First-principles data

r2SCAN meta-GGA gives a Si_3≡C• defect near the interface of SiO2 on the polar faces of 4H-SiC (0.8 Å into the 4H-SiC from interface 2, the C face, (000-1), of 4H-SiC against SiO2, total charge +1, reaction: C-H + H in a bond of the channel → bare C + H2) (remark: one path at one site in one model; an end point may not be fully relaxed; more than one step, with one saddle converged; the path dips below its start; only H's modes are counted; the same calculation in HSE06 missed its lab check) a ZPE correction to the forward barrier (H) of -0.191 eV, a zero-point energy correction to the forward activation energy, with deuterium of -0.135 eV, a ΔZPE of the reverse barrier with hydrogen of 0.043 eV, a ZPE correction to the reverse activation energy (D) of 0.031 eV, a zero-point energy contribution to ΔE of reaction, with hydrogen of -0.234 eV and a zero-point energy correction to the reaction energy, with deuterium of -0.166 eV.
r2SCAN meta-GGA predicts that a Si dangling bond bonded to two Si atoms and one Ge atom near the interface of a HfO2/SiO2 gate stack on strained Si0.75Ge0.25(001), Si0.75Ge0.25 at the in-plane lattice constant of Si (0.4 Å into the Si0.75Ge0.25 from interface 1, the upper (001) face of Si0.75Ge0.25 against SiO2, total charge +1, reaction: Si-H + H on an anion → bare Si + H2) (remark: one path at one site in one model; the reactants have a lower arrangement; only H's modes are counted; the same calculation in HSE06 missed its lab check) has a ZPE correction to the forward barrier (H) of -0.161 eV, a zero-point energy correction to the forward activation energy, with deuterium of -0.114 eV, a ΔZPE of the reverse barrier with hydrogen of 0.018 eV, a ZPE correction to the reverse activation energy (D) of 0.013 eV, a zero-point energy contribution to ΔE of reaction, with hydrogen of -0.179 eV and a zero-point energy correction to the reaction energy, with deuterium of -0.127 eV.